Simulation summary

Crystal & System & Method & Remark & Energy of defect formation with the Fermi level at the gap centre [eV] & Lowest-formation-energy charge state at midgap [e] \\
\hline
t-ZrO2 & erbium incorporated on the zirconium sublattice (Er_Zr), μi = μi(pure element) for every species & rev-vdW-DF2 with HSE06 band edges & the guest's 4f shell is frozen; not checked against measurements & 0.61 & -1 \\